Formula	Symmetry	Theory	Unit-cell edge length a [Å]	Lattice constant c [Å]	ρ [g/cc]	Average nearest-neighbour interatomic distance [Å]	min. Ag–1NN distance [Å]	Maximum first-shell Ag–neighbour separation r_max [Å]
AgZn3	P-6m2	DFT (PBE)	2.861	8.793	8.099	2.732	2.786	2.861